Computed values

DD-RSH-CAM run on Ag2Ga2SeS3 in C2, Va_S, direct coordinates 0.25 0.23 0.29, Wyckoff symbol 4c finished: trap level Et − Ev (2+/0) = 1.12 eV, trap depth Ec − Et (2+/0) = 1.43 eV, trap level Et − Ev (0/-) = 2.10 eV, trap depth Ec − Et (0/-) = 0.45 eV, trap level Et − Ev (-/2-) = 2.52 eV, trap depth Ec − Et (-/2-) = 0.02 eV
r2SCAN+rVV10 run on BaDyCuTe3(1 3 0) surface in Cmcm, outermost layer Cu, subsurface Ba (remark: 4f levels left out) finished: directionally averaged tensile surface stress = 0.6 N/m
r2SCAN with HSE06 band edges run on Zn3BeSe4 in I-42m, Be_Zn, 4d (0, 0.5, 0.25), growth limit minimizing the defect's ΔHf finished: formation energy at the VBM for charge state 0 = 0.09 eV
r²SCAN run on corundum-type V2O3(10-11) surface in R-3c, outermost layer O, subsurface V, O and V finished: surface energy = 1.7 J m-2
r2SCAN with HSE06 band edges run on chalcopyrite ZnSiP2 in I-42d, Si on Zn's site, in the growth that favours it most finished: energy of defect formation with the Fermi level at the gap centre = 0.82 eV
r2SCAN with HSE06 band edges run on Ti2Ni2AlBi in I-42d, N on Bi's site finished: ZPL (h⁺ capture at q = -1) = 0.41 eV, reorganisation energy λ for hole capture by a centre of charge -1 = 0.08 eV, peak emission energy Eem for hole capture at charge -1 (if radiative) = 0.34 eV, FWHM at 300 K of the luminescence from hole capture by a centre of charge -1 = 0.15 eV
r²SCAN run on ullmannite-type BiIrSe(1 0 0) surface, outermost layer BiSe, subsurface Ir finished: energy of occupied surface states above the valence band maximum = 0.26 eV, onset of empty surface states below the bulk CB edge = 0.17 eV, directionally averaged tensile surface stress = -0.1 N/m
r²SCAN run on MgCu4Sn in F-43m, (111) surface, ending in half a plane of Sn over 3 Cu finished: WF = 4.7 eV
r²SCAN run on orthorhombic YF3, silicon interstitial migration, charge state 0 finished: migration energy (Em) parallel to [0 1 0] = 0.50 eV, three-dimensional diffusion barrier (upper limit) = 0.94 eV
r2SCAN with HSE06 band edges run on ZnInGaO4 in R3m, F_i (remark: further charges may be stable) finished: no. of unpaired e⁻ (charge 0) = 1, no. of unpaired e⁻ (charge -1) = 0.00
r2SCAN+rVV10 run on Hg2SnS2Br2(0 0 1) surface in P21/c, outermost layer S, subsurface Hg, Hg (out of HgBr2) and S and, on the other side, outermost layer 2 Br (out of HgBr2), subsurface Sn, S and Sn finished: average surface energy = 0.31 J m-2, average tensile surface stress (τ11 + τ22)/2 = 0.3 N/m
r2SCAN with HSE06 band edges run on BaAg2MgV2O8 in P-3, Ag vacancy, in equilibrium with the phases into which the crystal would decompose (remark: further charges may be stable) finished: energy of defect formation with the Fermi level at the gap centre = -0.07 eV